Simulation summary

ZrV2Ru3 [P4/mmm] was studied in optB88-vdW, where its density of states within about 0.2 eV of the Fermi level equals 0.948 states/eV per atom.